Computed values

When a Si atom (bonded to 4 O at 1.62 to 1.65 Å; 3.9 Å from the defect's centre; 2.3 Å into the amorphous SiO2 from the other interface) at interstitial H (charge +1; 5.4 Å into the amorphous SiO2 from the interface) in a stack of SiO2 on Si(001) (model 2) is calculated with HSE06 ΔSCF (remark: atoms' shifts narrowly missed their lab check; one small model of the interface; the frozen core made Si's shifts 12% too large in test molecules; includes this model's interface dipole), the Si 2p binding energy shift with respect to the average in the interior of defect-free silicon is 5.03 eV.
When a Si atom (bonded to 3 C at 1.87 to 1.90 Å and 1 S at 2.27 Å; bonded to the added S; 0.8 Å into the 4H-SiC from the interface at the Si face (0001) of 4H-SiC) at a Si dangling bond (backed by three C) with added SH (charge 0; 0.8 Å into the amorphous SiO2 from the interface at the Si face (0001) of 4H-SiC) in a stack of SiO$_2$/4H-SiC (polar faces) is calculated with r²SCAN ΔSCF on HSE06 geometries (remark: atoms' shifts narrowly missed their lab check; one small model of the interface; the frozen core made Si's shifts 12% too large in test molecules), the change in the same atom's Si 2p binding energy on introducing the defect is 0.94 eV.
We ran r²SCAN ΔSCF on Y on Hf's site next to interstitial H in HfSiO4 (space group I41/amd) (charge 0, atom: Si with 4 O at 1.60 to 1.69 Å, 2.2 Å from the defect) (remark: such values missed their lab check; the frozen core may make Si's shifts 10 to 20% too large) and found that its ΔBE(Si 2p) vs. defect-free bulk is 0.57 eV, its Si 2p BE shift due to initial-state effects, relative to the perfect lattice is 0.51 eV and its final-state contribution to the Si 2p core-level shift relative to the perfect crystal is 0.06 eV.
When a Si atom (bonded to 2 Si at 2.33 to 2.34 Å, 1 Al at 2.37 Å and 1 Ge at 2.44 Å; bonded to the added Al; 1.7 Å into the Si0.75Ge0.25 from the Si0.75Ge0.25/SiO2 interface at the channel's upper face) at a Si dangling bond (backed by one Ge, one O and one Si) with Al in place of the Si (charge 0; 0.7 Å into the Si0.75Ge0.25 from the Si0.75Ge0.25/SiO2 interface at the channel's upper face) in a stack of HfO$_2$/SiO$_2$ on (001) Si$_{0.75}$Ge$_{0.25}$ coherently strained to silicon is calculated with PBEsol ΔSCF on HSE06 geometries (remark: atoms' shifts narrowly missed their lab check; one small model of the interface; the alloy is an ordered stand-in; the frozen core made Si's shifts 12% too large in test molecules), the change in the same atom's Si 2p binding energy on introducing the defect is -0.25 eV, the Si 2p chemical shift due to initial-state effects, relative to the same atom in the defect-free system is -0.19 eV and the ΔE$_B$^final(Si 2p), screening term only, vs. the same atom without the defect is -0.06 eV.